Computed values

When SrY3Te4 in R3m is calculated with r2SCAN+rVV10, the density is 5.82 g/cm³, the decomposition energy (negative if stable) is 49 meV per atom, the cohesive energy is 4.75 eV per atom and the total DOS at the Fermi energy is 0.55 per eV per atom.